Simulation summary

Formula	Symmetry	Case	Theory	Remark	Result
MoTiSi2C4	P3m1	-	vdW-DF2	-	density of states within about 0.2 eV of the Fermi level 0.260 states/eV per atom; shear modulus (Hill average) 87.16 GPa; Young's modulus (Hill average) 223.2 GPa; elastic constant C11 309.1 GPa; elastic constant C12 104.1 GPa; elastic constant C13 94.32 GPa
RuNiMo	P-6m2	-	SCAN+rVV10	-	density of states within about 0.2 eV of the Fermi level 1.381 states/eV per atom; mean Fermi velocity 2.991 10⁵ m/s
V4N3	I4/mmm	-	optB88-vdW	-	density of states within about 0.2 eV of the Fermi level 0.679 states/eV per atom
Zn3Cu2	R-3m	-	DFT-PBEsol	-	density of states within about 0.2 eV of the Fermi level 0.211 states/eV per atom
ordered Zr0.25Ti0.75Si	Cm	under uniaxial strain of +2% in the [100] direction	DFT-PBEsol	-	density of states within about 0.2 eV of the Fermi level 0.373 states/eV per atom; energy relative to the unstrained cell 2.997 meV/atom; uniaxial stress, positive in tension 3.146 GPa
MgSi2	R-3m	-	r²SCAN+rVV10	-	density of states within about 0.2 eV of the Fermi level 0.243 states/eV per atom; mean Fermi velocity 7.732 10⁵ m/s
ScZr2Al	P4/mmm	-	DFT (LDA)	-	density of states within about 0.2 eV of the Fermi level 0.983 states/eV per atom
Nb3Te2	I4/mmm	(001)-plane biaxial strain: +2%	DFT (LDA)	-	density of states within about 0.2 eV of the Fermi level 0.564 states/eV per atom
Zr2Si2TeSe	P4mm	(110)-plane biaxial strain: +2%	DFT-PBEsol	-	density of states within about 0.2 eV of the Fermi level 0.115 states/eV per atom; energy relative to the unstrained cell 9.552 meV/atom; mean in-plane stress, positive in tension 3.648 GPa
Ag3Pt2Sr	P6/mmm	-	DFT-r2SCAN	-	density of states within about 0.2 eV of the Fermi level 0.300 states/eV per atom; Drude plasma energy (mean over directions) 5.623 eV; Drude plasma energy (in the basal plane) 4.814 eV; Drude plasma energy (along c) 6.965 eV; resistivity times mean free path, ρλ (mean over directions) 14.60 10⁻¹⁶ Ω m²; resistivity times mean free path, ρλ (in the basal plane) 18.80 10⁻¹⁶ Ω m²
NiW2Ta3	P4/mmm	-	DFT-r2SCAN	-	density of states within about 0.2 eV of the Fermi level 0.972 states/eV per atom
Al2Cu4TiSc	P4/mmm	-	DFT-r2SCAN	-	density of states within about 0.2 eV of the Fermi level 0.279 states/eV per atom
Nb4N5	I4/m	+1.5% uniaxial strain along [100]	DFT-PBEsol	-	density of states within about 0.2 eV of the Fermi level 0.218 states/eV per atom; energy relative to the unstrained cell 3.844 meV/atom; uniaxial stress, positive in tension 7.192 GPa
VTi2Si2	P4/mbm	under uniaxial strain of +1% in the [110] direction	BEEF-vdW	-	density of states within about 0.2 eV of the Fermi level 0.573 states/eV per atom; energy relative to the unstrained cell 1.186 meV/atom; uniaxial stress, positive in tension 2.564 GPa
AuSr2	Pnnm	(010)-plane biaxial strain: +2.4%	OFR2	-	density of states within about 0.2 eV of the Fermi level 0.621 states/eV per atom; energy relative to the unstrained cell 3.694 meV/atom; mean in-plane stress, positive in tension 0.629 GPa
RbF2	I4/mmm	under uniaxial strain of +1% in the [100] direction	DFT-HSE06	-	density of states within about 0.2 eV of the Fermi level 1.254 states/eV per atom; mean Fermi velocity 1.398 10⁵ m/s
NbRh5	Cmmm	+2.4% biaxial strain in the (001) plane, other dimensions held	DFT-HSE06	-	density of states within about 0.2 eV of the Fermi level 0.527 states/eV per atom; energy relative to the unstrained cell 29.98 meV/atom; mean in-plane stress, positive in tension 13.41 GPa
AlCuV	I4mm	-	MS1	-	density of states within about 0.2 eV of the Fermi level 0.524 states/eV per atom; mean Fermi velocity 3.493 10⁵ m/s
Zn6ZrY	P-6m2	-	DFT-r2SCAN	-	density of states within about 0.2 eV of the Fermi level 0.417 states/eV per atom
PtPdGeSi	Pmc2_1	-	DFT-PBEsol	-	density of states within about 0.2 eV of the Fermi level 0.243 states/eV per atom; shear modulus (Hill average) 66.20 GPa; Young's modulus (Hill average) 175.3 GPa; Poisson's ratio (Hill average) 0.324; longitudinal speed of sound in a polycrystal 4.845 km/s; transverse speed of sound in a polycrystal 2.470 km/s
CaCu4In	F-43m	-	r²SCAN+D3(BJ)	-	density of states within about 0.2 eV of the Fermi level 0.443 states/eV per atom
Ga3AsSb2	P3m1	on the lattice of Al3AsSb2	DFT-PBEsol	-	density of states within about 0.2 eV of the Fermi level 0.042 states/eV per atom
InPt2Zn	Pmm2	(010)-plane biaxial strain: +1%	LDA (VWN)	-	density of states within about 0.2 eV of the Fermi level 0.279 states/eV per atom; mean Fermi velocity 10.13 10⁵ m/s
CaGaP	P4/nmm	-	MS-B86bl	-	density of states within about 0.2 eV of the Fermi level 0.218 states/eV per atom
V5Si	R-3m	lattice parameters set to Ti5Si values	TM	doubtful: a control may not isolate what it is meant to, or may not be quite as described	density of states within about 0.2 eV of the Fermi level 1.397 states/eV per atom
VWTe4	R3m	lattice parameters set to WMoTe4 values	rVV10	-	density of states within about 0.2 eV of the Fermi level 0.208 states/eV per atom; spin polarisation near the Fermi level -26.61 %; largest spin moment on one atom 1.014 μB
Zr2InN	P63/mmc	+2% biaxial strain in the (11-20) plane	DFT-HSE06	-	density of states within about 0.2 eV of the Fermi level 0.349 states/eV per atom; energy relative to the unstrained cell 12.41 meV/atom; mean in-plane stress, positive in tension 5.567 GPa
GaTi3C	Cmcm	under uniaxial strain of -0.8% in the [001] direction	DFT-PBEsol	-	density of states within about 0.2 eV of the Fermi level 0.680 states/eV per atom; energy relative to the unstrained cell 0.835 meV/atom; uniaxial stress, positive in tension -2.466 GPa
Bi3AgSe6	P-1	-	DFT-HSE06	-	density of states within about 0.2 eV of the Fermi level 0.187 states/eV per atom
PdNbGe	P-6m2	lattice parameters set to HfPdGe values	WC	-	density of states within about 0.2 eV of the Fermi level 0.742 states/eV per atom; mean Fermi velocity 2.864 10⁵ m/s
ordered In0.25Al0.75P	I4/mmm	-	AM05	-	density of states within about 0.2 eV of the Fermi level 0.456 states/eV per atom
Cu4PtCoMg2	I4/mmm	-	MS-B86bl	not the ground state	density of states within about 0.2 eV of the Fermi level 0.333 states/eV per atom; spin polarisation near the Fermi level -19.66 %; largest spin moment on one atom 1.703 μB